First-principles data

| formula | symmetry | case | functional | remark | result |
|---|---|---|---|---|---|
| NiSi | Pnma | Be migration by the vacancy mechanism, on Si's site, paired with a vacancy of Si, axes b < a < c | RPBE on r²SCAN geometries | not checked against measurements; activation energies built on it missed their lab check | energy barrier for migration parallel to [010] 0.82 eV; E_m (3D), upper bound 1.37 eV; highest transition-state energy among the impurity hops, referenced to the ground-state impurity–vacancy complex 0.82 eV |
| transition state in the aqueous oxidation of the Si-Si bond of SiH(SiH3)2-SiH3 (a cluster model of silicon) by H2O2 | - | no further explicit waters, etchant at 1 mol/L, one-step oxidation; at this point: 2 Si-O bonds form, Si-Si breaks and O-O breaks | ωB97M-V/SMD//B3LYP-D4 | - | WBI of the Si–Si bond to the leaving group 0.92; IAO-derived charge of the silicon center 0.00 e; q_IAO(leaving Si) 0.50 e; WBI(Si–O, forming) 0.06 |
| gallium(III) arsenide | - | Si substituting for Ga paired with S substituting for As, charge 0, C3v symmetry, local vibrational mode: the highest of 3, shared by the defect's S and Si, 2-fold degenerate | HSE06 at r²SCAN's lattice | - | harmonic mode frequency ω (64-site supercell, Brillouin zone sampled at one point) 349 cm⁻¹ |
| amorphous indium zinc oxide with an atomic In:Zn ratio of 2:1 | - | In atom (bonded to 6 O; 3.80 Å from the defect) at an O vacancy holding one H (charge -1; as H on metal; the missing O was bonded to 2 In and 1 Zn; nearest metals In at 1.4 Å, In at 2.0 Å, Zn at 3.1 Å, Zn at 3.2 Å and In at 3.7 Å) | HSE06 on r²SCAN geometries | such values missed their lab check, which had only other elements; a learned potential made the glass; metals trap two of the electrons, and in HSE06 such forms are almost never as stable as charge +1; includes a lasting rearrangement of the glass | ¹¹⁵In NMR quadrupolar coupling parameter C_Q 222 MHz |
| C | Fd-3m | Ag on C's site, charge -1, spin 1, about C3v symmetry, nucleus: Ag with 12 C at 1.89 to 2.57 Å, part of the defect and with the most spin | r²SCAN on HSE06 geometries | - | integrated spin magnetization in the atom's Voronoi volume 0.389 electrons |
| Si(111), with one OH on each top Si atom | - | ordered monolayer of the aminosilane C16H37NSi (O-H* + R-SiMe2(NMe2) → O-SiMe2R* + HNMe2, R = dodecyl), packing density 2.61 molecules/nm², 1 per supercell | BEEF-vdW on rev-vdW-DF2 geometries | not checked against measurements | per-molecule reaction energy ΔE_r (from the uncoated surface and gaseous reactant, ΔE_r < 0 favorable) -1.38 eV |
| cubic yttrium(III) oxide | - | Cu substituting for Y, charge +1, spin 1/2, on the Y site with 6 O at a mean 2.28 Å, about C1 symmetry, nucleus: O with 4 Y at 2.28 to 2.37 Å, 2.7 Å from the atom with the most spin | DD-PBE0 on HSE06 geometries | - | ¹⁷O isotropic hyperfine coupling constant -20.9 MHz; uniaxial hyperfine constant b of the oxygen-17 nucleus (A∥ = a + 2b) -17.3 MHz; C_Q(¹⁷O) -1.61 MHz; integrated spin magnetization in the atom's Voronoi volume 0.099 electrons |
| h-boron nitride | - | B vacancy paired with O substituting for N, at the measured lattice, charge 0, spin 1, about C2v symmetry, nucleus: B with 3 N at 1.40 to 1.45 Å, 1.4 Å from the atom with the most spin, mean of 2 alike | r²SCAN on HSE06 geometries | in a test radical the isotropic part was over 25% off the all-electron value | ¹¹B Fermi contact term A_iso -9.73 MHz; b(¹¹B) (A∥ = a + 2b) 3.50 MHz |
| pristine (0001) facet of β-phase Si₃N₄ | - | C atom (in C8H12Pt; bonded to 3 H and Pt; C-Pt 2.00 Å) of reacted Pt(MeCp)Me3 (split into C9H15Pt (on N and Si) and H (on N)), θ = 0.67 nm⁻² | r²SCAN ΔSCF on r²SCAN+rVV10 geometries | its lab check passed, but had no case like this; the surface is metastable, as it has a lower form; other products may be lower | C 1s binding energy (referenced to the vacuum level of the adsorbate-free surface, calibrated to one measured line) 290.41 eV |
| (101)-oriented alpha-cristobalite SiO₂ with 4.9 Q3 Si-OH surface sites per nm² | - | band of the symmetric C-H stretch of CH3 bonded to Hf (one mode per cell) at the reacting site after the step O-H* + Hf(MeCp)2Me(OMe) → O-Hf(MeCp)Me(OMe)* + MeCpH, 1.6 nm² per periodic cell | GGA-PBEsol | the product may have lower forms | d_avg of the bonds involved in the stretching mode 1.107 Å |
| hydroxylated α-Al₂O₃ (0001) facet with bridge-bonded OH at a surface concentration of 15.3/nm² | - | In atom (bonded to 6 O, and to O of the surface) of intact adsorbed In(acac)3, θ = 0.73 nm⁻² | r²SCAN on r²SCAN+rVV10 geometries | - | In Bader charge (ground state) 2.08 e; In Bader charge (core-hole state, incl. hole charge) 2.52 e; number of electrons gained by the adsorbate on core-hole formation from Bader analysis, which overestimates the charge transfer 0.16 |
| a-In–Ga–Zn–O with cation ratio In:Ga:Zn = 2:3:1 | - | O atom (bonded to 2 In, 1 Ga and 1 Zn; 3.54 Å from the defect) at interstitial H (charge +1; as a hydroxyl; nearest metals Ga at 2.3 Å, Zn at 2.5 Å, In at 2.6 Å, Ga at 3.0 Å and In at 3.2 Å) | HSE06 on r²SCAN geometries | such values missed their lab check; a learned potential made the glass | ¹⁷O quadrupole coupling C_Q (eQV_zz/h) -2.37 MHz |